Simulation summary

r2SCAN predicts that amorphous In-Sn-Zn oxide (In:Sn:Zn = 4:1:1) (remark: a learned potential made the glass) has a mean In-O bond length of 2.189 Å, a mean Sn-O bond length of 2.076 Å and a mean Zn-O bond length of 2.045 Å.